First-principles data

Formula & System & Functional & Remark & Lower end of the estimated range of log10 of the TiN(100) versus SiO$_2$ uptake-rate ratio at 150 °C & Lower end of the estimated range of log10 of the TiN(100) versus SiO$_2$ uptake-rate ratio at 250 °C & Lower end of the estimated range of log10 of the TiN(100) versus SiO$_2$ uptake-rate ratio at 350 °C & Upper limit of log10 of the uptake rate on TiN(100) over that on SiO$_2$ at 150 °C & Upper limit of log10 of the uptake rate on TiN(100) over that on SiO$_2$ at 250 °C & Upper limit of log10 of the uptake rate on TiN(100) over that on SiO$_2$ at 350 °C \\
\hline
bare (100) face of TiN vs. amorphous SiO$_2$ with 4.1 OH per nm² & initial uptake of RuO4 after the inhibitor benzenethiol (100 Pa; a layer with a one-molecule gap in each cell wherever it stays), precursor partial pressure 10 Pa & transition-state theory on r2SCAN+rVV10 (no better than guessing on published processes) & this method missed its lab check on sticking probabilities; first steps on ideal surfaces, not a film's selectivity; one patch of a glass that a learned potential made; the limits are for a further step that takes 1 s or no time; the slab has a lower form; this approach missed its lab check on selectivity; uptake on TiN(100) is rough & 11.3 & 10.0 & 9.1 & 23.4 & 22.0 & 21.1 \\